At the PBE+D3(BJ) level, a monoclinic ordered LiGa0.5Al0.5O2(010) slab (C2/m) (t_film = 4.3 Å) (remark: doubtful: it includes the strain energy of another functional's geometry) shows a specific surface energy of 2.24 J/m^2.
According to r²SCAN, the (100) surface of GdPd2P2 (I4/mmm) (4.1 Å film) (remark: doubtful: it includes the strain energy of another functional's geometry) has a specific surface energy of 1.28 J/m^2.
At the GGA-PBEsol level, a trigonal AuCu3Sn4(10-10) slab (P-3m1) (t_film = 3.7 Å) (remark: doubtful: it includes the strain energy of another functional's geometry) shows a specific surface energy of 0.82 J/m^2.
According to GGA-PBEsol, a tetragonal HfSnO4(100) slab (P-42_1m) (t_film = 7.3 Å) (remark: doubtful: it includes the strain energy of another functional's geometry) has a specific surface energy of 1.38 J/m^2.
According to LDA, a zinc blende GaBi(110) slab (t_film = 6.7 Å) (remark: doubtful: it includes the strain energy of another functional's geometry) has a specific surface energy of 0.53 J/m^2.
At the LDA level, a monoclinic ordered MgSe0.75Te0.25(010) slab (Cm) (t_film = 10.7 Å) (remark: doubtful: it includes the strain energy of another functional's geometry) shows a specific surface energy of 0.55 J/m^2.
At the SevenNet-l3i5 (machine-learned potential) level, a monoclinic Co2GaAs(001) slab (P2_1) (t_film = 14.2 Å) shows a specific surface energy of 0.92 J/m^2.
According to PBE+D3(BJ), an orthorhombic Li2Mg(100) slab (Cmcm) (t_film = 9.8 Å) (remark: doubtful: it includes the strain energy of another functional's geometry) has a specific surface energy of 0.79 J/m^2.
According to TPSS, the (001) face of galena (PbS) (t_film = 8.9 Å) (remark: doubtful: it includes the strain energy of another functional's geometry) has a specific surface energy of 0.23 J/m^2.
At the GGA-PBEsol level, a rhombohedral Ag(11-20) slab (R-3m) (t_film = 7.1 Å) shows a specific surface energy of 1.17 J/m^2. Experiment gives Ag (Fm-3m) a mean surface energy of 1.14 J/m².
According to LDA, a rhombohedral ordered Sn0.5Ge0.5Se0.5Te0.5(11-20) slab (R3m) (t_film = 6.3 Å) (remark: doubtful: it includes the strain energy of another functional's geometry) has a specific surface energy of 0.58 J/m^2.
At the GGA-PBEsol level, a trigonal Li5In4(0001) slab (P-3m1) (t_film = 8.8 Å) shows a specific surface energy of 0.66 J/m^2.
According to GGA-PBEsol, an orthorhombic Cs2CuNbSe4(100) slab (Fddd) (t_film = 7.2 Å) has a specific surface energy of 0.86 J/m^2.
At the GGA-PBEsol level, an orthorhombic Sc2InN3(010) slab (Immm) (t_film = 6.8 Å) shows a specific surface energy of 1.12 J/m^2.
According to GGA-PBE, the (001) surface of PtGa (P213) (5.0 Å film) has a specific surface energy of 0.97 J/m^2.
According to PET-MAD-S 1.6 (machine-learned potential), a B2 RuAl(110) slab (Pm-3m) (t_film = 12.6 Å) has a specific surface energy of 2.45 J/m^2.
According to PET-OMat-S (machine-learned potential), the (0001) surface of Ag3Cd (P63/mmc) (9.5 Å film) has a specific surface energy of 0.68 J/m^2.
According to r2SCAN+rVV10, an orthorhombic MoReS2Te2(110) slab (Imm2) (t_film = 10.0 Å) (remark: doubtful: it includes the strain energy of another functional's geometry) has a specific surface energy of 0.65 J/m^2.
According to GGA-PBE, the (100) surface of PbSbO2Cl (Cmcm) (8.5 Å film) has a specific surface energy of 0.51 J/m^2.
According to GGA-PBE, an orthorhombic ordered Si1.5Ge0.5C(110) slab (C222_1) (t_film = 13.6 Å) (remark: doubtful: it includes the strain energy of another functional's geometry) has a specific surface energy of 1.17 J/m^2.
At the PW91 level, an orthorhombic NbW2Mo2(010) slab (Fmmm) (t_film = 9.0 Å) (remark: doubtful: it includes the strain energy of another functional's geometry) shows a specific surface energy of 2.79 J/m^2.
At the LDA level, a C54 TiSi2(100) slab (t_film = 6.0 Å) (remark: doubtful: it includes the strain energy of another functional's geometry) shows a specific surface energy of 2.49 J/m^2.
According to GGA-PBE, a cubic Li2AgSn(110) slab (Fm-3m) (t_film = 6.7 Å) (remark: doubtful: it includes the strain energy of another functional's geometry) has a specific surface energy of 0.66 J/m^2.
According to GGA-PBEsol, the (100) surface of LaNi2As2 (P4/nmm) (8.4 Å film) has a specific surface energy of 1.16 J/m^2.
According to EAM (force field), an orthorhombic TaW2(001) slab (Fmmm) (t_film = 6.7 Å) has a specific surface energy of 2.52 J/m^2.
At the RPBE level, a dhcp Au(0001) slab (t_film = 16.8 Å) (remark: doubtful: it includes the strain energy of another functional's geometry) shows a specific surface energy of 0.39 J/m^2. Measurements on Au (fcc, Fm-3m) find a mean surface energy of 1.4 J/m².
According to LAK, the (11-20) surface of CaGaGeH (P3m1) (6.2 Å film) (remark: doubtful: it includes the strain energy of another functional's geometry) has a specific surface energy of 0.76 J/m^2.
At the SCAN level, the (001) surface of rock-salt SrTe (Fm-3m) (13.4 Å film) (remark: doubtful: it includes the strain energy of another functional's geometry) shows a specific surface energy of 0.34 J/m^2.
At the SevenNet-0 (machine-learned potential) level, an orthorhombic ordered Sn0.5Si0.5O2(110) slab (C222_1) (t_film = 15.3 Å) shows a specific surface energy of 0.50 J/m^2.
At the GGA-PBEsol level, an anti-CdCl2-type Cs2O(11-20) slab (t_film = 4.1 Å) shows a specific surface energy of 0.14 J/m^2.
At the LDA level, the (010) surface of FeCoNi (Imm2) (3.5 Å film) shows a specific surface energy of 3.05 J/m^2.
At the PET-OMat-S (machine-learned potential) level, the (11-20) surface of ZnHfSb2 (R3m) (4.5 Å film) shows a specific surface energy of 0.21 J/m^2.